First-principles data

AgAl6Ga in P4/mmm | r2SCAN | width of hyperbolic range: 0.00 eV | mean interband ε2 from 800 to 2500 nm: 76
AuO6Pt3 in Cmmm | r2SCAN | width of hyperbolic range: 0.27 eV | mean interband ε2 from 800 to 2500 nm: 3.1
Ga5Ni2Sc4 in P2/m | r2SCAN | width of hyperbolic range: 0.00 eV | mean interband ε2 from 800 to 2500 nm: 44
InMgSr in Pnma | r2SCAN | width of hyperbolic range: 0.00 eV | mean interband ε2 from 800 to 2500 nm: 27
Cu9Ga2La3 in Immm | r2SCAN | width of hyperbolic range: 0.00 eV | mean interband ε2 from 800 to 2500 nm: 51
AlAu4LaSc2 in R-3m | r2SCAN | width of hyperbolic range: 0.00 eV | mean interband ε2 from 800 to 2500 nm: 49
Ba2MgPd3Sn4 in P-4m2 | r2SCAN | width of hyperbolic range: 0.00 eV | mean interband ε2 from 800 to 2500 nm: 29
Er2Ni2Al in Immm | r2SCAN | width of hyperbolic range: 0.00 eV | mean interband ε2 from 800 to 2500 nm: 37
Ag2La2Sr in Cmcm | r2SCAN | width of hyperbolic range: 0.00 eV | mean interband ε2 from 800 to 2500 nm: 40
CoFe6Pt in R-3m | r2SCAN | width of hyperbolic range: 0.00 eV | mean interband ε2 from 800 to 2500 nm: 41
Ba3Mg4Ag4 in Immm | r2SCAN | width of hyperbolic range: 0.00 eV | mean interband ε2 from 800 to 2500 nm: 44
CoMnZn in P3m1 | r2SCAN | width of hyperbolic range: 0.00 eV | mean interband ε2 from 800 to 2500 nm: 21
Mo3Zr4 in P6/mmm | r2SCAN | width of hyperbolic range: 0.00 eV | mean interband ε2 from 800 to 2500 nm: 52
AgMgPdSr in R3m | r2SCAN | width of hyperbolic range: 0.00 eV | mean interband ε2 from 800 to 2500 nm: 32
Ag6LaSn6 in Immm | r2SCAN | width of hyperbolic range: 0.00 eV | mean interband ε2 from 800 to 2500 nm: 50
Sc2ZrPt2 in P4/mbm | r2SCAN | width of hyperbolic range: 0.00 eV | mean interband ε2 from 800 to 2500 nm: 45
BaIrSi2 in R-3m | r2SCAN | width of hyperbolic range: 0.00 eV | mean interband ε2 from 800 to 2500 nm: 27
MoRh4W in C2/m | r2SCAN | width of hyperbolic range: 0.00 eV | mean interband ε2 from 800 to 2500 nm: 53
Cu2RuZn5 in I4/mmm | r2SCAN | width of hyperbolic range: 0.00 eV | mean interband ε2 from 800 to 2500 nm: 31
Ag4BaGe in Cmcm | r2SCAN | width of hyperbolic range: 0.00 eV | mean interband ε2 from 800 to 2500 nm: 40
Pt4Y3Zn2 in C2/m | r2SCAN | width of hyperbolic range: 0.00 eV | mean interband ε2 from 800 to 2500 nm: 34
Pd2Sr2Zn3 in C2/m | r2SCAN | width of hyperbolic range: 0.00 eV | mean interband ε2 from 800 to 2500 nm: 41
Ag2AlZn2 in C2/c | r2SCAN | width of hyperbolic range: 0.00 eV | mean interband ε2 from 800 to 2500 nm: 13
YPd4As2 in P42/mnm | r2SCAN | width of hyperbolic range: 0.00 eV | mean interband ε2 from 800 to 2500 nm: 39